r²SCAN predicts that substitutional Co on the Al site at the Σ3 (112)[1$\bar{1}$0] symmetric tilt grain boundary of CsCl-type RhAl (most stable site, one solute atom per 0.87 nm²) has a solute-to-nearest-Al distance for the Co solute of 2.48 Å, a solute-to-nearest-Rh distance for the Co solute of 2.58 Å, a Bader partial charge of the Co impurity atom of 0.17 e, a local magnetic moment of the Co solute from Hirshfeld analysis of 2.02 μB and a V$_{Vor}$(Co solute) of 13.9 Å3.